First-principles data

α-cristobalite SiO2(101) with 4.9 single silanols per nm², band of the bend of OH bonded to Si (mixed with the Si-O stretch of OH bonded to Si; motion of the slab's own bonds; the higher in wavenumber of 2 such; 3 modes per cell) at the reacting site before the step O-SiMe3* + Si2Cl6 → O-Si(SiCl3)Cl2* + SiMe3Cl (earlier: SiMe3(NMe2) binds at O-H and loses NMe2 as HNMe2; SiCl3 = trichlorosilyl), 1.6 nm² cell / rev-vdW-DF2 (remark: not checked against measurements) / IR band intensity per simulation cell (electric field along the surface normal) 26 km/mol